Computed values

r2SCAN meta-GGA run on IrO2 in P4_2/mnm, vacancy-mediated migration of bismuth, on the Ir sublattice, in a pair with one Ir vacancy finished: Bader charge of Bi (in the lowest state) = 2.39 e, magnetic moment of Bi (in the lowest state) = 0 μB, relaxation volume (in the lowest state) = 4.2 Å³, shortest Bi-O distance (in the lowest state) = 2.08 Å
DD-RSH-CAM run on GaAlSb2 in P-4m2, hydrogen on the antimony site (H_Sb), alloy with an ordered atomic arrangement (remark: spin-orbit coupling matters here, and is left out; a charge may not be stable) finished: transition level above valence band (0/-1) = 0.64 eV, transition level below conduction band (0/-1) = 0.52 eV, transition level above valence band (-1/-2) = 0.74 eV, transition level below conduction band (-1/-2) = 0.42 eV
r2SCAN meta-GGA run on F interstitial near the amorphous Al2O3/amorphous InGaZn4O7 interface, 0.3 Å deep in a-Al2O3 from interface 1, 2 Al bonded in charge state +3, 1 Al + 1 Zn bonded in charge state -1 (remark: one site in one model; a metastable level in HSE06; the glass itself may hold the carrier; the same calculation in HSE06 missed its lab check) finished: transition level above valence band of amorphous InGaZn4O7 (0/-1) = 0.15 eV
HISS run on HfZrO4 in Pc, gold on the hafnium site (Au_Hf), spin-polarized, total moment 0 μB at charge state +1 and 1 μB at charge state 0 (remark: such barriers missed their lab check, and real ones can be far lower) finished: Marcus capture barrier (electron capture at charge +1) = 1.21 eV
harmonic transition-state theory on rev-vdW-DF2 run on adsorbed MoBr4 + adsorbed Si → adsorbed MoBr3 + adsorbed SiBr on Si-terminated Mo5Si3(110) (remark: this method missed its lab check on barriers; only an estimate, as no saddle converged) finished: log10 of the backward rate constant in s⁻¹ (300 °C, per site at unit coverages) = -3.6
r²SCAN+rVV10//rev-vdW-DF2 run on RuCl2(CO)3 adsorbed on Ru(0001) precovered with 3.9 C2H5 per nm², 1.02 nm² cell (remark: the same calculation in rev-vdW-DF2 missed its lab check on clean surfaces; an adsorbed state may be short-lived; it may split as it lands) finished: change in adsorption energy from the clean surface (positive if weaker) = 0.64 eV
r²SCAN+rVV10 run on bare Mo(110), band of the skeletal bend at B bonded to two F and Mo (the lower in wavenumber of 2 such; one mode per cell) at the reacting site before the step F* + BF2* → BF3 (earlier: BF3 dissociates at its bond to F), 1.1 nm² cell (remark: not checked against measurements) finished: infrared intensity (per cell, field normal to the surface) = 0.2 km/mol
optB88-vdW//rev-vdW-DF2 run on reaction 0.6071 Mo5Si3(s) + SiH3N(CH3)2(g) → 1.036 MoSi2(s) + 1/4 Si3N4(s) + 2 MoC(s) + 9/2 H2(g) (remark: not checked against measurements) finished: electronic reaction energy = -1.42 eV, reaction free energy with each gas at 1 bar (200 °C) = -3.69 eV, reaction free energy with each gas at 1 bar (300 °C) = -4.01 eV, reaction free energy with each gas at 1 bar (400 °C) = -4.34 eV
DD-PBE0 run on Cl on O's site in amorphous In-Ga oxide (In:Ga = 1:5), mean over sites, Fermi level at the conduction band minimum, against ½Cl2 and ½O2 (remark: a learned potential made the glass; not checked against measurements; some of its traps are shallow in r2SCAN, and may ionise in a larger cell) finished: formation energy (charge -1) = 3.04 eV
r2SCAN meta-GGA run on amorphous In-Ga oxide (In:Ga = 1:2), Ga atom (bonded to 5 O; 3.04 Å from the defect) at interstitial H (charge -1; as H on metal; nearest metals Ga at 1.7 Å, In at 1.9 Å, Ga at 3.0 Å, Ga at 3.3 Å and In at 3.3 Å) (remark: such values missed their lab check; a learned potential made the glass; usually not the lowest form at this charge) finished: quadrupole coupling C_Q of ⁷¹Ga = 15.5 MHz, field-gradient asymmetry η = 0.53
r²SCAN with half a core hole run on amorphous InGaZnO4 of low density (4.75 g/cm³), O atom (neighbours Ga at 1.87 Å (which has 4 O), In at 2.11 Å (4 O), In at 2.12 Å (5 O); 3.29 Å from the defect) at an O vacancy (charge 0; the missing O was bonded to 3 In and 1 Ga; nearest metals In at 1.6 Å, In at 2.2 Å, In at 2.5 Å, Ga at 2.6 Å and Zn at 3.4 Å), 1 eV broadening, energy scale calibrated to ZnO's measured peak (remark: not checked against measurements; a learned potential made the glass) finished: peak cross-section of the O K-edge absorption (1st of 2 peaks) = 1.26 Mb, peak cross-section of the O K-edge absorption (2nd of 2 peaks) = 0.69 Mb
HSE06 on r²SCAN geometries run on amorphous In-Ga oxide (In:Ga = 2:1), Ga atom (bonded to 6 O; 3.60 Å from the defect) at an O vacancy (charge 0; the missing O was bonded to 2 In and 1 Ga; nearest metals Ga at 1.5 Å, In at 1.9 Å, In at 2.4 Å, In at 3.2 Å and Ga at 3.3 Å) (remark: such values missed their lab check; a learned potential made the glass) finished: quadrupole coupling C_Q of ⁷¹Ga = 20.2 MHz